Crystal & Space group & Functional & Remark & Volume [A^3/atom] \\
\hline
iron gallium germanide (Fe2Ga2Ge) & No. 164 & HSE06 & not the ground state & 15.7 \\